Simulation summary

## amorphous oxide with a metal composition of In:Ga:Zn = 2:1:3, Zn atom (bonded to 4 O at 1.90 to 2.01 Å), defect-free, quenched sample 4
HSE06 on r²SCAN geometries results
remark: such values missed their lab check; a learned potential made the glass
quadrupole coupling C_Q of ⁶⁷Zn: 20.4 MHz

## amorphous In-Zn mixed oxide with a molar In-to-Zn ratio of 1:2, Zn atom (bonded to 4 O; 2.63 Å from the defect) at interstitial H (charge -1; as H on metal; nearest metals Zn at 1.7 Å, Zn at 1.7 Å, Zn at 2.6 Å, Zn at 2.7 Å and Zn at 2.9 Å)
LAK on r²SCAN geometries results
remark: such values missed their lab check; a learned potential made the glass; usually not the lowest form at this charge; includes a lasting rearrangement of the glass
quadrupole coupling C_Q of ⁶⁷Zn: 22.0 MHz

## amorphous In-Zn mixed oxide with a molar In-to-Zn ratio of 1:3, Zn atom (bonded to 4 O at 1.90 to 2.03 Å) (the 3rd highest in coupling of 4 such), defect-free, quenched sample 5
HSE06 on r²SCAN geometries results
remark: such values missed their lab check; a learned potential made the glass; the sign means little, as η is near 1
quadrupole coupling C_Q of ⁶⁷Zn: -23.2 MHz

## amorphous Ga-Zn oxide (Ga:Zn = 1:2), Zn atom (bonded to 4 O; 3.24 Å from the defect) at interstitial H (charge -1; as H on metal; nearest metals Zn at 1.6 Å, Zn at 2.0 Å, Zn at 2.7 Å, Zn at 2.9 Å and Zn at 3.0 Å)
HSE06 on r²SCAN geometries results
remark: such values missed their lab check; a learned potential made the glass; usually not the lowest form at this charge; includes a lasting rearrangement of the glass
quadrupole coupling C_Q of ⁶⁷Zn: 37.6 MHz

## amorphous Ga-Zn mixed oxide with a molar Ga-to-Zn ratio of 1:1, Zn atom (bonded to 4 O; 2.65 Å from the defect) at interstitial H (charge -1; as H on metal; nearest metals Zn at 1.7 Å, Ga at 1.8 Å, Zn at 2.6 Å, Ga at 2.7 Å and Zn at 2.7 Å)
LAK on r²SCAN geometries results
remark: such values missed their lab check; a learned potential made the glass; usually not the lowest form at this charge
quadrupole coupling C_Q of ⁶⁷Zn: 14.7 MHz

## amorphous oxide with a metal composition of In:Ga:Zn = 1:3:6, Zn atom (bonded to 4 O; 3.19 Å from the defect) at interstitial H (charge -1; as H on metal; nearest metals Zn at 1.6 Å, Zn at 1.7 Å, Zn at 2.9 Å, Zn at 3.1 Å and Zn at 3.2 Å)
LAK on r²SCAN geometries results
remark: such values missed their lab check; a learned potential made the glass; usually not the lowest form at this charge; includes a lasting rearrangement of the glass; the sign means little, as η is near 1
quadrupole coupling C_Q of ⁶⁷Zn: -17.6 MHz

## amorphous In-Zn mixed oxide with a molar In-to-Zn ratio of 1:5, Zn atom (bonded to 4 O; 3.12 Å from the defect) at interstitial H (charge -1; as a hydroxyl; nearest metals Zn at 2.3 Å, Zn at 2.3 Å, Zn at 2.5 Å, Zn at 2.5 Å and In at 2.6 Å)
HSE06 on r²SCAN geometries results
remark: such values missed their lab check; a learned potential made the glass; it may ionize in a larger cell; metals trap two of the electrons, and in HSE06 such forms are almost never as stable as charge +1
quadrupole coupling C_Q of ⁶⁷Zn: 36.7 MHz

## amorphous Ga-Zn mixed oxide with a molar Ga-to-Zn ratio of 1:5, Zn atom (bonded to 4 O; 3.06 Å from the defect) at an O vacancy holding two H (charge +2; as one H on metal and a hydroxyl; the missing O was bonded to 4 Zn; nearest metals Zn at 1.9 Å, Zn at 1.9 Å, Zn at 2.3 Å, Zn at 2.9 Å and Zn at 3.1 Å)
HSE06 on r²SCAN geometries results
remark: such values missed their lab check; a learned potential made the glass
quadrupole coupling C_Q of ⁶⁷Zn: 18.7 MHz

## amorphous In-Zn mixed oxide with a molar In-to-Zn ratio of 2:1, Zn atom (bonded to 4 O and 1 H; to 4 O without the defect; 1.80 Å from the defect) at an O vacancy holding one H (charge +1; as H on metal; the missing O was bonded to 2 In and 1 Zn; nearest metals Zn at 1.8 Å, In at 2.1 Å, In at 2.6 Å, In at 3.7 Å and Zn at 3.8 Å)
LAK on r²SCAN geometries results
remark: such values missed their lab check; a learned potential made the glass; includes a lasting rearrangement of the glass
quadrupole coupling C_Q of ⁶⁷Zn: 19.7 MHz